## CrPt₅P (#123), cobalt dopant on a chromium site, 1 in 4
r2SCAN meta-GGA results
DOS near E_F (about ±0.4 eV): 0.577 states/eV per atom
electron spin polarization in an energy window around E_F: 50.71 %
net spin magnetic moment per cell: 13.15 μ_B
maximum local spin moment: 3.405 μ_B

## IrNi₂CuAl₄ (#25), neutral copper-on-iridium antisite defect (next to 8 Al, 3 Cu and 3 Ir), 32-atom cell
DFT-LDA results
DOS near E_F (about ±0.4 eV): 0.323 states/eV per atom

## SrMgPd (#62)
r²SCAN+D3(BJ)-ATM results
DOS near E_F (about ±0.4 eV): 0.418 states/eV per atom

## La₂YNi (#99)
DFT (PBEsol) results
DOS near E_F (about ±0.4 eV): 1.272 states/eV per atom

## ZrMoN₂ (#62)
HSEsol results
DOS near E_F (about ±0.4 eV): 0.214 states/eV per atom

## Zr₃Ti₃CoSe₂ (#157), neutral cobalt-on-zirconium antisite defect, 27-atom cell
HSE12 results
DOS near E_F (about ±0.4 eV): 0.462 states/eV per atom

## SnGe₁₁ (#8), antimony dopant on a tin site, 1 in 4
HSE06 hybrid DFT results
DOS near E_F (about ±0.4 eV): 0.141 states/eV per atom

## TiPd (P4/mmm), Co substituting for Pd, 1 in 16
HSE06 hybrid DFT results
DOS near E_F (about ±0.4 eV): 0.900 states/eV per atom

## SnGe₅ (#11)
r2SCAN meta-GGA results
DOS near E_F (about ±0.4 eV): 0.046 states/eV per atom

## NbW3Se8 (Pmm2), I substituting for Se (site 2 of 4), 1 in 16
rev-vdW-DF2 results
DOS near E_F (about ±0.4 eV): 0.272 states/eV per atom

## V₅CrPd₂ (#115)
PBEsol+SOC results
remark: doubtful
DOS near E_F (about ±0.4 eV): 1.323 states/eV per atom
maximum local spin moment: 1.282 μ_B
highest atom-resolved orbital moment m_L in absolute value: 0.004 μ_B
mixing energy relative to V₃Pd and Cr₃Pd in the Pm-3n structure: -1.307 meV per atom

## In12Al11GeP20Sb4 (P3m1)
r²SCAN+SOC results
DOS near E_F (about ±0.4 eV): 0.077 states/eV per atom